Computed values

The reaction MoO2Cl2 → MoO2Cl* + Cl* at a full inhibitor layer of ethanol (bound by EtOH → C2H5O* + ½ H2; 5.7 per nm²) on bare Ru(0001) (1.57 nm² cell, gas at 10 Pa) was studied in transition-state theory on optB88-vdW//r2SCAN+rVV10 (remark: not checked against measurements; from a constrained structure, not a true saddle; the adsorbed precursor is ionized, so this holds only at about one per cell; the inhibitors move aside, over an unknown barrier; the top may be a constrained point on the way into the layer; with estimated vibrations), where its log10 of the site-normalised net rate (s⁻¹) at 250 °C, parallel reactions not considered equals -1.0, its log10 of the site-normalised net rate (s⁻¹) at 400 °C, parallel reactions not considered equals -1.4 and its log10 of the site-normalised net rate (s⁻¹) at 550 °C, parallel reactions not considered equals -3.4.
The reaction Si2Cl6 → Si(SiCl3)Cl2* + Cl* on clean (111) surface of copper (0.88 nm² supercell, gas pressure 10 Pa) was studied in transition-state theory on optB88-vdW//r2SCAN+rVV10 (remark: r2SCAN+rVV10 missed its lab check on sticking probabilities; a lower, reacted state exists; with estimated vibrations), where its log10 of the site-normalised net rate (s⁻¹) at 150 °C, parallel reactions not considered equals -2.7, its log10 of the site-normalised net rate (s⁻¹) at 250 °C, parallel reactions not considered equals -2.2, its log10 of the site-normalised net rate (s⁻¹) at 350 °C, parallel reactions not considered equals -1.9 and its log10 of the site-normalised net rate (s⁻¹) at 450 °C, parallel reactions not considered equals -2.5.
The reaction O-H* + Hf(NMe2)4 → O-Hf(NMe2)3* + HNMe2 (Hf(NMe2)4 = tetrakis(dimethylamido)hafnium) at a full inhibitor layer of bis(dimethylamino)dimethylsilane (bound by SiMe2(NMe2)2 + H* → SiC4H12N* + C2H7N; 0.7 per nm²) on methylated amorphous SiO2 (a model of SiOCH), with 2.8 Si-CH3 and 1.4 OH per nm² (1.45 nm² cell, gas at 10 Pa) was studied in transition-state theory on HSE06-D3(BJ)//r2SCAN+rVV10 (remark: not checked against measurements; from a constrained structure, not a true saddle; one patch of a glass that a learned potential made; the slab may have a lower form; the top may be a constrained point on the way into the layer; with estimated vibrations), where its log10 of the site-normalised net rate (s⁻¹) at 150 °C, parallel reactions not considered equals -2.1, its log10 of the site-normalised net rate (s⁻¹) at 250 °C, parallel reactions not considered equals -2.8 and its log10 of the site-normalised net rate (s⁻¹) at 350 °C, parallel reactions not considered equals -3.2.
The reaction Ta(NtBu)(NMe2)3 → C10H26N4Ta* + H* (by C-H scission; Ta(NtBu)(NMe2)3 = (tert-butylimido)tris(dimethylamido)tantalum) at a full inhibitor layer of aniline (bound by aniline → C6H6N* + ½ H2; 2.0 per nm²) on clean (110) surface of tungsten (1.48 nm² supercell, gas pressure 10 Pa) was studied in transition-state theory on r2SCAN+rVV10 (remark: not checked against measurements; assumes that the H is carried off; with estimated vibrations), where its log10 of the site-normalised net rate (s⁻¹) at 150 °C, parallel reactions not considered equals 2.3, its log10 of the site-normalised net rate (s⁻¹) at 250 °C, parallel reactions not considered equals 0.6 and its log10 of the site-normalised net rate (s⁻¹) at 350 °C, parallel reactions not considered equals -0.6.
Within transition-state theory on r2SCAN+rVV10, the reaction Ru(tmm)(CO)3 → Ru(tmm)(CO)2* + CO* (Ru(tmm)(CO)3 = tricarbonyl(trimethylenemethane)ruthenium) at a full inhibitor layer of trimethoxy(propyl)silane (bound by Si(nPr)(OMe)3 → SiC6H15O3* + ½ H2; 1.8 per nm²), less one molecule per cell, on clean (111) surface of platinum (1.67 nm² supercell, gas pressure 10 Pa) (remark: not checked against measurements; the product can fall back, so it assumes a further step that takes 1 s; with estimated vibrations) is found to have a log10 of the site-normalised net rate (s⁻¹) at 150 °C, parallel reactions not considered of 0.2, a log10 of the site-normalised net rate (s⁻¹) at 250 °C, parallel reactions not considered of 0.4 and a log10 of the site-normalised net rate (s⁻¹) at 350 °C, parallel reactions not considered of 0.6.
Within transition-state theory on optB88-vdW//r2SCAN+rVV10, the reaction O-H* + Ru(acac)2(CO)2 → O-Ru(acac)(CO)2* + Hacac (Ru(acac)2(CO)2 = bis(acetylacetonato)dicarbonylruthenium) on a-WO3 surface (4.1 OH nm⁻²) representing the native oxide of tungsten (1.46 nm² supercell, gas pressure 10 Pa) (remark: r2SCAN+rVV10 missed its lab check on sticking probabilities; a higher saddle may lie on the way; one patch of a glass that a learned potential made; the saddle covers only part of the step) is found to have a log10 of the site-normalised net rate (s⁻¹) at 150 °C, parallel reactions not considered of 1.4, a log10 of the site-normalised net rate (s⁻¹) at 250 °C, parallel reactions not considered of 1.1, a log10 of the site-normalised net rate (s⁻¹) at 350 °C, parallel reactions not considered of 0.4 and a log10 of the site-normalised net rate (s⁻¹) at 450 °C, parallel reactions not considered of -0.1.
Within transition-state theory on r2SCAN+rVV10, the reaction O-H* + MoO2Br2 → O-MoO2Br* + HBr on amorphous Ta2O5 with 4.7 OH/nm² (1.27 nm² supercell, gas pressure 10 Pa) (remark: this method missed its lab check on sticking probabilities; a lower path may exist; includes a surface proton's move; one patch of a glass that a learned potential made; the product isn't quite the equation's; the slab has a lower form; with estimated vibrations) is found to have a log10 of the site-normalised net rate (s⁻¹) at 150 °C, parallel reactions not considered of 4.2, a log10 of the site-normalised net rate (s⁻¹) at 250 °C, parallel reactions not considered of 4.1, a log10 of the site-normalised net rate (s⁻¹) at 350 °C, parallel reactions not considered of 4.1 and a log10 of the site-normalised net rate (s⁻¹) at 450 °C, parallel reactions not considered of 4.0.
The reaction Ru(EtCp)2 → C14H17Ru* + H* (by C-H scission, and then H2O leaves to the gas; Ru(EtCp)2 = bis(ethylcyclopentadienyl)ruthenium) at a full inhibitor layer of acetylacetone (enol) (bound by Hacac + OH* → C5H7O2* + H2O; 2.8 per nm²) on model of the native oxide film on cobalt, wurtzite CoO(0001) with bridging OH at a surface density of 5.7 nm⁻² (1.40 nm² supercell, gas pressure 10 Pa) was studied in transition-state theory on optB88-vdW//r2SCAN+rVV10 (remark: not checked against measurements; from a constrained structure, not a true saddle; other bonds change too; the highest top is that of the by-product's leaving; the true top may be higher; this method nearly closes the oxide's gap; with estimated vibrations), where its log10 of the site-normalised net rate (s⁻¹) at 150 °C, parallel reactions not considered equals -25.8, its log10 of the site-normalised net rate (s⁻¹) at 250 °C, parallel reactions not considered equals -21.1 and its log10 of the site-normalised net rate (s⁻¹) at 350 °C, parallel reactions not considered equals -17.9.
The reaction Ru(PhEt)(Et-chd) → Ru(PhEt)* + Et-chd* (Ru(PhEt)(Et-chd) = (1-ethyl-1,4-cyclohexadiene)(ethylbenzene)ruthenium) at a full inhibitor layer of bis(dimethylamino)dimethylsilane (bound by SiMe2(NMe2)2 → SiC4H12N* + C2H6N*; 1.1 per nm²), less one molecule per cell, on clean (100)-oriented TiN surface (1.78 nm² supercell, gas pressure 10 Pa) was studied in transition-state theory on rev-vdW-DF2//r2SCAN+rVV10 (remark: not checked against measurements; a by-product's leaving isn't counted; from a constrained structure, not a true saddle; its electronic state is in doubt; with estimated vibrations), where its log10 of the site-normalised net rate (s⁻¹) at 150 °C, parallel reactions not considered equals 1.2, its log10 of the site-normalised net rate (s⁻¹) at 250 °C, parallel reactions not considered equals 0.7 and its log10 of the site-normalised net rate (s⁻¹) at 350 °C, parallel reactions not considered equals 0.3.
Within transition-state theory on r2SCAN+rVV10, the reaction [C5H7O2]* + Mo(cht)(CO)3 → [C5H7O2]Mo(cht)(CO)2* + CO (Mo(cht)(CO)3 = tricarbonyl(cycloheptatriene)molybdenum) at a full inhibitor layer of acetylacetone (enol) (bound by Hacac + NH2* → C5H7O2* + NH3; 3.4 per nm²), less one molecule per cell, on amorphous Si3N4 with 4.3 NH2 and 4.3 NH per nm² (1.16 nm² cell, gas at 10 Pa) (remark: not checked against measurements; an unconfirmed saddle; its edge-sharing tetrahedra may be unusually reactive; one patch of a glass that a learned potential made; the slab has a lower form; with estimated vibrations) is found to have a log10 of the site-normalised net rate (s⁻¹) at 150 °C, parallel reactions not considered of -10.0, a log10 of the site-normalised net rate (s⁻¹) at 250 °C, parallel reactions not considered of -8.2 and a log10 of the site-normalised net rate (s⁻¹) at 350 °C, parallel reactions not considered of -7.0.
The reaction O-H* + MoO2Cl2 → O-MoO2Cl* + HCl at a full inhibitor layer of methanethiol (bound by MeSH + OH* → CH3S* + H2O; 4.5 per nm²) on amorphous Al2O3 with 7.2 OH/nm² (1.11 nm² supercell, gas pressure 10 Pa) was studied in transition-state theory on optB88-vdW//r2SCAN+rVV10 (remark: not checked against measurements; one patch of a glass that a learned potential made; the slab has a lower form; with estimated vibrations), where its log10 of the site-normalised net rate (s⁻¹) at 250 °C, parallel reactions not considered equals -3.9, its log10 of the site-normalised net rate (s⁻¹) at 400 °C, parallel reactions not considered equals -3.1 and its log10 of the site-normalised net rate (s⁻¹) at 550 °C, parallel reactions not considered equals -2.5.
The reaction [C6H5N]H* + CoCp2 → [C6H5N]Co(C5H5)* + CpH (CoCp2 = bis(cyclopentadienyl)cobalt) at a full inhibitor layer of aniline (bound by aniline → C6H6N* + ½ H2; 2.0 per nm²) on bare Co(0001) (1.47 nm² cell, gas at 10 Pa) was studied in transition-state theory on r2SCAN+rVV10 (remark: not checked against measurements; a spectator ligand has slipped on or left its metal; with estimated vibrations), where its log10 of the site-normalised net rate (s⁻¹) at 150 °C, parallel reactions not considered equals -12.5, its log10 of the site-normalised net rate (s⁻¹) at 250 °C, parallel reactions not considered equals -10.4 and its log10 of the site-normalised net rate (s⁻¹) at 350 °C, parallel reactions not considered equals -8.9.
Within transition-state theory on optB88-vdW//r2SCAN+rVV10, the reaction [C6H12BO2]* + MoCl5 → Cl* + [C6H12BO2]MoCl4* at a full inhibitor layer of pinacolborane (bound by HBpin → BC6H12O2* + ½ H2; 2.6 per nm²) on clean (110) surface of molybdenum (1.54 nm² supercell, gas pressure 10 Pa) (remark: not checked against measurements; each molecule is taken to wait as the bound ion; from a constrained structure, not a true saddle; the adsorbed precursor is ionized, so this holds only at about one per cell; the final products' energy is unknown; with estimated vibrations) is found to have a log10 of the site-normalised net rate (s⁻¹) at 250 °C, parallel reactions not considered of -24.3, a log10 of the site-normalised net rate (s⁻¹) at 400 °C, parallel reactions not considered of -16.2 and a log10 of the site-normalised net rate (s⁻¹) at 550 °C, parallel reactions not considered of -12.2.
The reaction MoO2Br2 → MoOBr2* + O* on bare C54-TiSi2(001) slab (1.57 nm² supercell, gas pressure 10 Pa) was studied in transition-state theory on r2SCAN+rVV10 (remark: this method missed its lab check on sticking probabilities; a higher saddle may lie on the way; includes a rearrangement of the surface; other bonds change too; the product can fall back, so it assumes a further step that takes 1 s; the slab has a lower form; with estimated vibrations), where its log10 of the site-normalised net rate (s⁻¹) at 150 °C, parallel reactions not considered equals 0.9, its log10 of the site-normalised net rate (s⁻¹) at 250 °C, parallel reactions not considered equals 1.0, its log10 of the site-normalised net rate (s⁻¹) at 350 °C, parallel reactions not considered equals 1.0 and its log10 of the site-normalised net rate (s⁻¹) at 450 °C, parallel reactions not considered equals 1.0.
The reaction O-H* + Ti(NMe2)4 → O-Ti(NMe2)3* + HNMe2 (Ti(NMe2)4 = tetrakis(dimethylamido)titanium) at a full inhibitor layer of bis(dimethylamino)dimethylsilane (bound by SiMe2(NMe2)2 + H* → SiC4H12N* + C2H7N; 2.0 per nm²), less one molecule per cell, on amorphous TiO2 with 4.1 OH per nm² (1.46 nm² cell, gas at 10 Pa) was studied in transition-state theory on optB88-vdW//r2SCAN+rVV10 (remark: not checked against measurements; an unconfirmed saddle; one patch of a glass that a learned potential made; with estimated vibrations), where its log10 of the site-normalised net rate (s⁻¹) at 150 °C, parallel reactions not considered equals 2.9, its log10 of the site-normalised net rate (s⁻¹) at 250 °C, parallel reactions not considered equals 0.9 and its log10 of the site-normalised net rate (s⁻¹) at 350 °C, parallel reactions not considered equals -0.4.
The reaction SiH3Me → SiH2Me* + H* (opening one of the surface's Si-Si bonds; SiH3Me = methylsilane) on H-terminated Si(110) (one H per top-layer Si atom) (1.25 nm² supercell, gas pressure 10 Pa) was studied in transition-state theory on r2SCAN+rVV10 (remark: this method missed its lab check on sticking probabilities; the product can fall back, so it assumes a further step that takes 1 s; with estimated vibrations), where its log10 of the site-normalised net rate (s⁻¹) at 150 °C, parallel reactions not considered equals -27.1, its log10 of the site-normalised net rate (s⁻¹) at 250 °C, parallel reactions not considered equals -21.7, its log10 of the site-normalised net rate (s⁻¹) at 350 °C, parallel reactions not considered equals -19.4 and its log10 of the site-normalised net rate (s⁻¹) at 450 °C, parallel reactions not considered equals -18.3.